Formula  Case  Method  Remark  Height of its centre of mass above the sheet's mid-plane [Å]  Lateral distance of its centre of mass from the defect's centre [Å]  Acute angle between the molecule's axis and the sheet's normal [degrees]  Bader charge of the molecule [e]  Shortest distance from the molecule's H to the sheet's B [Å]  Shortest distance from the molecule's H to the sheet's N [Å]
one H2 molecule on free-standing monolayer h-BN with a single N vacancy  the relaxed defect's two sides differ, and one is called the upper, in its physisorption well on the upper side  r2SCAN+rVV10  the molecule can also react with the sheet  2.86  1.27  58  -0.01  3.05  3.28